Calculated properties

Crystal  Case  Method  Remark  Molecular adsorption energy (negative if bound) [eV]
OH-terminated amorphous TiO2 (4.1 OH nm⁻²)  MoCl5 adsorbed on a full inhibitor layer of acetylacetone (enol) (bound by Hacac + OH* → C5H7O2* + H2O; 2.0 per nm²), lateral cell area: 1.46 nm²  rev-vdW-DF2//r2SCAN+rVV10  not checked against measurements; includes a rearrangement of the surface; one patch of a glass that a learned potential made  -0.74
OH-terminated amorphous SiO2 (4.1 OH nm⁻²)  MoCl5 adsorbed on a full inhibitor layer of (dimethylamino)trimethylsilane (bound by SiMe3(NMe2) + H* → SiC3H9* + C2H7N; 2.8 per nm²), lateral cell area: 1.45 nm²  optB88-vdW//r2SCAN+rVV10  not checked against measurements; one patch of a glass that a learned potential made; the slab has a lower form  -0.76
amine-functionalized monoclinic HfO2(001) bearing 3.8 bridging NH2 and 3.8 bridging OH groups per square nanometer  butanethiol adsorbed, lateral cell area: 1.06 nm²  HSE06-D3(BJ)//r2SCAN+rVV10  not checked against measurements; the slab has a lower form  -0.96
amorphous Si3N4 with surface densities of 4.3 NH2 and 4.3 NH per nm²  tricarbonyl(trimethylenemethane)ruthenium adsorbed on a full inhibitor layer of butyltrihydroxysilane (bound by Si(nBu)(OH)3 + NH2* → SiC4H11O3* + NH3; 3.4 per nm²), lateral cell area: 1.16 nm²  r2SCAN+rVV10  not checked against measurements; one patch of a glass that a learned potential made; the slab has a lower form  -0.55
Ru(0001), with a full layer of H in fcc hollows  (cyclopentadienyl)tris(dimethylamido)hafnium adsorbed, 1.01 nm² cell  optB88-vdW//r2SCAN+rVV10  not checked against measurements; a lower, reacted state exists  -1.11
bare Mo(110)  methoxo(methyl)bis(methylcyclopentadienyl)hafnium adsorbed, 1.12 nm² cell  r2SCAN+rVV10  crowded by its periodic images; the adsorbed molecule has a nearly broken bond  -2.82
clean (001) surface of C54-TiSi2  bis(cyclopentadienyl)dimethylhafnium adsorbed, lateral cell area: 1.57 nm²  optB88-vdW//r2SCAN+rVV10  not checked against measurements; a lower, reacted state exists; the slab has a lower form  -1.43
OH-terminated amorphous Al2O3 (7.2 OH nm⁻²)  tricarbonyl(cycloheptatriene)molybdenum adsorbed on a full inhibitor layer of ethanol (bound by EtOH + OH* → C2H5O* + H2O; 5.4 per nm²), less one molecule per cell,, lateral cell area: 1.11 nm²  rev-vdW-DF2//r2SCAN+rVV10  not checked against measurements; one patch of a glass that a learned potential made; the slab has a lower form  -0.84
monoclinic ZrO2(-111), hydroxylated (4.5 bridging OH per nm²)  MoO2Cl2 adsorbed on a full inhibitor layer of aniline (bound by aniline + OH* → C6H6N* + H2O; 2.3 per nm²), less one molecule per cell,, lateral cell area: 1.33 nm²  optB88-vdW//r2SCAN+rVV10  not checked against measurements; includes a rearrangement of the surface  -2.04
amorphous Ta2O5 with 4.7 OH per nm², carrying the product of O-H* + Ru(dmbd)(CO)3 → O-Ru(CO)3(dmbd·H)*  H2 adsorbed, 1.27 nm² cell  optB88-vdW//r2SCAN+rVV10  not checked against measurements; one patch of a glass that a learned potential made; the precursor's own reaction is doubtful; the slab has a lower form  -0.15
native oxide of molybdenum, modeled as amorphous MoO3 with 4.1 OH per nm²  HfCl4 adsorbed on a full inhibitor layer of aniline (bound by aniline + OH* → C6H6N* + H2O; 2.7 per nm²), lateral cell area: 1.46 nm²  optB88-vdW//r2SCAN+rVV10  not checked against measurements; one patch of a glass that a learned potential made  -1.30
clean W(110)  HfCl4 adsorbed on a full inhibitor layer of hexafluoroacetylacetone (enol) (bound by Hhfac → C5HO2F6* + ½ H2; 2.0 per nm²), lateral cell area: 1.48 nm²  r2SCAN+rVV10  not checked against measurements  -0.75
bare TiN(100)  tricarbonyl(trimethylenemethane)ruthenium adsorbed on a full inhibitor layer of hexanethiol (bound by HexSH → C6H13S* + ½ H2; 5.6 per nm²), 1.78 nm² cell  rev-vdW-DF2//r2SCAN+rVV10  not checked against measurements; its electronic state is in doubt  -0.24
clean Cu(111)  phenylphosphonic acid adsorbed, lateral cell area: 0.88 nm²  rev-vdW-DF2//r2SCAN+rVV10  this method missed its lab check on desorption  -1.06
Si(100)-2×1:H, with a single H on every dimer atom  SnCl4 adsorbed, lateral cell area: 1.18 nm²  ωB97M-V//r2SCAN+rVV10  not checked against measurements  -0.51
a-Si2N2O with mixed termination (1.7 NH2 + 3.4 OH + 3.4 NH per nm²)  MoO2Cl2 adsorbed on a full inhibitor layer of (dimethylamino)trimethylsilane (bound by SiMe3(NMe2) + H* → SiC3H9* + C2H7N; 2.5 per nm²), lateral cell area: 1.18 nm²  r2SCAN+rVV10  not checked against measurements; one patch of a glass that a learned potential made; the slab has a lower form  -0.47
amorphous RuO2 film on Ru(0001) bearing 3.8 OH/nm² (model of the native oxide on Ru)  acetic acid adsorbed, lateral cell area: 1.57 nm²  optB88-vdW//r2SCAN+rVV10  not checked against measurements; its electronic state is in doubt; one patch of a glass that a learned potential made  -1.36
clean Pt(111)  tricarbonyl(trimethylenemethane)ruthenium adsorbed on a full inhibitor layer of butanethiol (bound by BuSH → C4H9S* + ½ H2; 5.4 per nm²), lateral cell area: 1.67 nm²  rev-vdW-DF2//r2SCAN+rVV10  not checked against measurements  -0.33